compound  system  method  remark  top of the proposed energy profile, with the gas-phase reactant as the zero of energy [eV]
reaction Ru(dmbd)(CO)3* → Ru(dmbd)(CO)2* + CO* on Ru(10-15) precovered with 5.9 CO per nm²  1.69 nm² cell, dmbd: 2,3-dimethylbutadiene  r²SCAN+rVV10//rev-vdW-DF2  the same calculation in rev-vdW-DF2 missed its lab check on clean surfaces' barriers; any barrier to entering the layer is left out; no saddle, and the path may rise further  -4.81